{"compound": "gaseous TaCl4(NHtBu)", "system": "name: (tert-butylamido)tetrachlorotantalum", "method": "binary-encounter-Bethe (BEB) theory on Hartree-Fock orbitals with an ωB97M-V threshold", "remark": "not checked against measurements; Hartree-Fock's electronic state may differ from DFT's", "electron-impact ionization rate coefficient (Maxwellian electrons, kT = 2 eV) [m³/s]": 3.7e-16, "electron-impact ionization rate coefficient (Maxwellian electrons, kT = 3 eV) [m³/s]": 3.8e-15, "electron-impact ionization rate coefficient (Maxwellian electrons, kT = 5 eV) [m³/s]": 3e-14, "electron-impact ionization rate coefficient (Maxwellian electrons, kT = 10 eV) [m³/s]": 1.8e-13}
{"compound": "(111) NiSi2 surface", "space_group": "Fm-3m", "system": "fluorite-type structure, 15.5 Å slab, relaxed in the 1×1 cell, cut between atomic planes 1.55 Å apart, with Si outermost on both sides, for the Ni atom 0.71 Å below the outermost atom", "method": "DFT (r2SCAN)", "outward displacement from the bulk site [Å]": -0.03, "lateral displacement from the bulk site [Å]": 0.00, "Bader charge [e]": -0.97, "shortest Ni-Si distance [Å]": 2.289}
{"compound": "CoSi2", "space_group": "Fm-3m", "system": "substitutional Si on the Co sublattice paired with a single Co vacancy", "method": "RPBE", "remark": "the same calculation in r2SCAN missed its lab check on diffusion in compounds", "migration barrier [eV]": 1.79, "activation energy of diffusion, formation plus migration (stoichiometric crystal at 300 °C) [eV]": 3.21}
{"compound": "Σ9(771)/(-5-57)[1-10] asymmetric tilt grain boundary of fcc rhodium", "method": "RPBE", "remark": "not checked against measurements", "work of separation [J/m²]": 2.98}
{"compound": "clean Ru(0001) surface", "system": "band of the C-H stretch of CH3 bonded to N (the 2nd highest in wavenumber of 5 such; 4 modes per cell) at the reacting site after the step Hf(NMe2)4 → Hf(NMe2)3* + NMe2*, 1.0 nm² cell", "method": "r2SCAN+rVV10", "remark": "the product may have lower forms", "mean length of the stretching bonds [Å]": 1.101, "Cartesian force constant between the bond's two atoms (along the bond) [eV/Å²]": 27.4}
{"compound": "scandium-doped ZrO2 in the polar Pca2_1 phase, Sc on 6.25% of cation sites with compensating V_O on 1.56% of O sites", "system": "(001) film at -1% biaxial strain, one quasi-random Zr30Sc2O63 cell, single domain, axis 1 the long one and 3 along the polarization as counted from fluorite", "method": "DFT (PBEsol)", "remark": "not checked against measurements", "piezoelectric constant d33,f of a clamped film (along its normal) [pm/V]": -2.71}
{"compound": "beta-Si3N4", "system": "N-site O (O_N), on the N site with 3 Si neighbours at a mean 1.73 Å, net spin 0 μB at charge +1 and 1 μB at charge 0", "method": "HISS", "remark": "one charge is never the lowest (negative U); such values missed their lab check", "vertical photoionization energy (electron release from charge 0) [eV]": 4.79, "vertical emission energy if radiative (hole capture at charge 0) [eV]": 1.84}
{"compound": "AlH(CH3)2F* + IrF5* → Al(CH3)2F* + IrHF5* on IrAl(110) (Al/Ir termination)", "method": "harmonic transition-state theory on r2SCAN+rVV10//rev-vdW-DF2", "remark": "the same calculation in rev-vdW-DF2 missed its lab check on barriers; a lower minimum than the products' lies just after the saddle; only an estimate, as no saddle converged", "log10 of the backward rate constant in s⁻¹ (300 °C, per site at unit coverages)": 13.1}